First-principles data

interstitial W in amorphous GeSe, q = +2 e, Fermi level in mid-gap, arithmetic mean over the global-minimum sites of the cells / r²SCAN (remark: not checked against measurements; a learned potential made the glass; charge or spin leaves the guest in some cells; an electronic state is unsure) / E_sol vs. bulk W: 1.58 eV / solution energy relative to a free W atom: -6.34 eV
GaSb (F-43m, #216), under uniaxial strain perpendicular to (110), in-plane lattice parameters fixed / r²SCAN / true stress at 1.2% tensile strain: 1.21 GPa / true stress at 3% tensile strain: 2.85 GPa / true stress at 6% tensile strain: 5.20 GPa / true stress at 9% tensile strain: 7.07 GPa / true stress at 12% tensile strain: 8.51 GPa / true stress at 15% tensile strain: 9.56 GPa
Si(100)-(2×1), with one H on each dimer atom, one impact of a neutral 50 eV Ar atom, incident at 55° from the normal, on a line that passes 1.74 Å from H 1.4 Å above the top and 0.54 Å from H 1.4 Å above the top, slab at 0 K, depths below the host's highest atom, negative above it / r²SCAN molecular dynamics (remark: one trajectory, not a mean) / lattice kinetic energy of the slab at time 26.1 fs: 0.35 eV / lattice kinetic energy of the slab at time 30.4 fs: 2.22 eV / lattice kinetic energy of the slab at time 38.3 fs: 6.15 eV / lattice kinetic energy of the slab at time 55.4 fs: 11.47 eV / lattice kinetic energy of the slab at time 87.4 fs: 6.98 eV / lattice kinetic energy of the slab at time 134.7 fs: 8.81 eV
intermediate in the aqueous cleavage of the Si-Si bond of SiH2-Si on an edge of a ten-atom cage cut from silicon and capped with H, as on a (100) face (a cluster model of silicon) by water (helped by NH3), 3 further explicit waters, etchant at 1 mol/L, direct path with no adduct; at this point: with the bond broken and a new group on the center / ωB97M-V/SMD//B3LYP-D4 / intrinsic atomic orbital partial charge on the central silicon atom: 0.86 e / IAO-derived partial atomic charge on the Si being displaced: -0.39 e / Wiberg bond order (WBO) of the new silicon–oxygen bond: 0.73
a regular Ge-Ge bond with added H near the interface of nitrided GeO2 on Ge(001), 1.1 Å into the Ge from interface 2 / r²SCAN (remark: one site in one model; the passivant doesn't stay bonded at the defect; the defect moves or rebonds away from this site; its depth differs with its charge; the same calculation in HSE06 missed its lab check) / E(+1/-1) − EV, with EV of Ge: 0.25 eV
the transition state of the gas-phase oxidative addition CuCl + HBr → CuHBrCl, triplet path / ωB97X-D3(BJ) / breaking Br–H bond length: 1.49 angstrom / Mayer bond order of the scissile bromine–hydrogen bond: 0.77 / forming Cu–Br bond length: 2.75 angstrom / Mayer bond order (MBO) of the Cu–Br bond being formed: 0.35 / forming Cu–H bond length: 2.03 angstrom / Mayer bond order (MBO) of the Cu–H bond being formed: 0.24
bare amorphous Al2O3, surface O atom (bonded to 2 Al, and to Al of the adsorbate; 0.3 Å below the adsorbate-free surface's top heavy atom) beside intact adsorbed AlCl3, coverage 0.90 per nm² / r²SCAN+rVV10 (remark: one small patch, and a learned potential made the glass; partly dissociated, with a bond stretched by over 18%; a bond of the surface opens) / shortest O-Al bond distance: 1.75 angstrom / d_max(O–Al): 1.89 angstrom / d(O–Al_ads): 1.82 angstrom
α-cristobalite SiO2(101) with 4.9 single silanols per nm², reaction O-Co(EtCp)* + H2O → O-Co(OH)* + EtCpH (co-reactant's ligand exchange; following O-H* + Co(EtCp)2 → O-Co(EtCp)* + EtCpH; the grafted Co is bonded to one O and one OH of the surface), 1.63 nm² cell / rev-vdW-DF2//r²SCAN+rVV10 (remark: not checked against measurements; its electronic state is in doubt) / adsorption energy of the reactant before it reacts (negative values mean binding): -1.24 eV
intact Si-O bond near the HfO2/Si interface on the (001) face, 0.4 Å into the Si from interface 1, the upper (001) face of Si against HfO2, total charge 0, reaction: Si-O + H2O → Si-OH + H-O / r²SCAN (remark: one path at one site in one model; the bonds that change differ from those named; not checked against measurements) / energy of the reaction-path starting point relative to the neutral site and H2O at infinite separation: 0.00 eV / saddle-point energy relative to the neutral site and H2O at infinite separation: 1.49 eV / final-state energy relative to the isolated neutral site and gas-phase H2O: 0.71 eV
ZrSiO4 (I4_1/amd, #141), La–H complex (La_Zr–H_i), charge +1, spin 1/2, about C1 symmetry, nucleus: H with 1 O at 0.99 Å, part of the defect, 5.44 Å from the atom with the most spin / DD-PBE0 on HSE06 geometries (remark: this charge is never the stable one) / isotropic component of the ¹H hyperfine tensor: -0.03 MHz / ¹H dipolar hyperfine coupling T (A∥ = a_iso + 2T): 0.46 MHz / net unpaired spin inside the atomic Voronoi polyhedron: 0.000 electrons
hexagonal GeO2, Al–H complex (Al_Ge–H_i), charge 0, C1 symmetry, local vibrational mode: the 2nd highest of 6, a bend or wag of H across its bond to O / HSE06 at r²SCAN's lattice / wave number within the harmonic approximation: 1211 1/cm
HfZrO4 (Pc), C on O's site next to W on Hf's site, polar orthorhombic phase, Hf and Zr in alternate (001) planes, charge +1, spin 1/2, on the O site with 2 Hf and 1 Zr at a mean 2.11 Å, about C1 symmetry, nucleus: Hf with 6 O at 2.03 to 2.23 Å and 1 C at 2.36 Å, 2.36 Å from the atom with the most spin / r²SCAN on HSE06 geometries (remark: this charge is never the stable one) / net unpaired spin inside the atomic Voronoi polyhedron: -0.005 electrons
w-ZnO:Cd with Cd at 25% of cation sites, -2% biaxially strained (0001) film, disorder represented by a single Zn36Cd12O48 SQS, concerted polarization flip through the flat-layered hexagonal structure / PBEsol (remark: not checked against measurements) / ferroelectric switching barrier: 301.4 meV per formula unit / relative energy of the reversed state (initial state = 0, dopants not redistributed): 0.7 meV per formula unit
HfF4(-111), reaction Hf(acac)4* → Hf vacancy + Hf(acac)4(g) at a top Hf atom (originally bonded to 6 F), 1.78 nm² cell / r²SCAN+rVV10 (remark: not checked against measurements; a state may be metastable; crowded by its periodic images) / energy change on desorption of the etch product: 3.48 eV
gaseous RuI2(CO), name: carbonyldiiodoruthenium / binary-encounter-Bethe (BEB) theory on G0W0 levels//ωB97X-D3(BJ) (remark: not checked against measurements) / k_ion (Maxwellian electrons, kBT = 2 eV): 1e-15 m³/s / k_ion (Maxwellian electrons, kBT = 3 eV): 7.2e-15 m³/s / k_ion (Maxwellian electrons, kBT = 5 eV): 3.9e-14 m³/s / k_ion (Maxwellian electrons, kBT = 10 eV): 1.7e-13 m³/s
orthorhombic (oIII, Pca2_1) ZrO2 with 1.56% of its oxygen sites left vacant without charge compensation, lattice-matched to the (111) plane of the polar phase at 0% biaxial strain, in its own lowest-energy orientation, Zr32O63 supercell / r²SCAN+rVV10 / effective coordination number of Zr: 6.6 / average first-shell bond length of Zr: 2.145 angstrom / effective coordination number of O: 3.4 / average first-shell bond length of O: 2.144 angstrom
gaseous InMe2(GeH3), name: (germyl)dimethylindium / binary-encounter-Bethe (BEB) theory on G0W0 levels//ωB97X-D3(BJ) (remark: not checked against measurements) / 10 eV total electron ionisation (EI) cross-section: 0.316 Å² / 12 eV total electron ionisation (EI) cross-section: 1.11 Å² / 15 eV total electron ionisation (EI) cross-section: 3.35 Å² / 20 eV total electron ionisation (EI) cross-section: 7.25 Å² / 30 eV total electron ionisation (EI) cross-section: 12.3 Å² / 50 eV total electron ionisation (EI) cross-section: 15.9 Å²
In-Ga-Zn oxide (amorphous, 1:4:1 metal atomic ratio), O atom (bonded to 1 Ga and 2 Zn at 1.81 to 1.98 Å), pristine, quenched model 5 / HSE06 on r²SCAN geometries (remark: such values missed their lab check; a learned potential made the glass; the sign means little, as η is near 1) / ¹⁷O QCC (C_Q): -5.01 MHz
In-Ga-Zn oxide (amorphous, 2:3:1 metal atomic ratio), O atom (bonded to 2 In, 1 Ga and 1 Zn at 1.84 to 2.25 Å), pristine, quenched model 4 / r²SCAN (remark: such values missed their lab check; a learned potential made the glass) / ¹⁷O QCC (C_Q): 1.89 MHz / EFG tensor asymmetry: 0.73
In-Ga-Zn oxide (amorphous, 3:2:1 metal atomic ratio), O atom (of those within 4 Å) whose 1s level changes most at an O vacancy (charge +2) / LAK with a full core hole on r²SCAN geometries (remark: such values missed their lab check; a learned potential made the glass; some sites aren't minima in HSE06; some sites include a lasting rearrangement of the glass) / O K-edge XAS centroid (528–548 eV, 1 eV broadening, calibrated to the measured ZnO peak, averaged over the 3 O sites bonded to 3 In): 538.15 eV / centre of gravity of the oxygen K-edge absorption spectrum in the range 528–548 eV (broadened by 1 eV, calibrated to the experimental ZnO peak), mean for the 4 sites with 3 In and 1 Ga nearest neighbours: 538.61 eV / O K-edge XAS centroid (528–548 eV, 1 eV broadening, calibrated to the measured ZnO peak, averaged over the 3 O sites bonded to 4 In): 538.27 eV / centre of gravity of the oxygen K-edge absorption spectrum in the range 528–548 eV (broadened by 1 eV, calibrated to the experimental ZnO peak), mean for the 3 sites with 1 In and 2 Ga nearest neighbours: 538.29 eV / site-averaged O K-edge XANES centroid for O coordinated by 1 In + 1 Ga + 1 Zn (5 sites, range 528–548 eV, broadening 1 eV, aligned to the experimental ZnO peak): 538.55 eV / site-averaged O K-edge XANES centroid for O coordinated by 1 In + 1 Ga + 2 Zn (3 sites, range 528–548 eV, broadening 1 eV, aligned to the experimental ZnO peak): 538.38 eV
clean GaAs(111)B-(2×2) surface, reaction Ga(C2H5)3(g) → Ga(C2H5)2* + C2H5* (dissociative adsorption) at two atoms of one trimer (bare As and bare As), surface cell area 1.66 nm² / ωB97M-V//r²SCAN+rVV10 (remark: r2SCAN+rVV10 missed its lab check on barriers; other bonds change too) / ΔE‡_rev: 0.93 eV
attack of HF(aq) that breaks the Si–N bond of SiF3-NHSiH3 (a cluster representing silicon nitride), 1 explicit waters beyond the reactants, c(etchant) = 1 mol/L, associative / B3LYP-D4/C-PCM (remark: this method missed its lab check; rough, as its top isn't a saddle; ωB97M-V's Si-N barriers are far below those from measured etch rates) / G(top) − G(bottom) at 25 °C for the two points that set the ωB97M-V barrier: 55.0 kJ/mol
cubic In2O3, Hf–Zn complex (Hf_In–Zn_In), charge +1, spin 1/2, on the In site with 6 O at a mean 2.19 Å and the In site with 6 O at a mean 2.19 Å, about C1 symmetry, nucleus: In with 6 O at 2.12 to 2.34 Å, 4.77 Å from the atom with the most spin / r²SCAN on HSE06 geometries (remark: a lower, rearranged state exists) / ¹¹⁵In nuclear quadrupole coupling constant: -113 MHz / net unpaired spin inside the atomic Voronoi polyhedron: -0.002 electrons
zincblende GaP, Zn–vacancy complex (Zn_Ga–Va_P), charge +1, spin 1/2, about C3v symmetry, nucleus: P with 4 Ga at 2.32 to 2.39 Å, 2.32 Å from the atom with the most spin, mean of 6 alike / PBEsol on HSE06 geometries (remark: this charge is never the stable one) / net unpaired spin inside the atomic Voronoi polyhedron: 0.014 electrons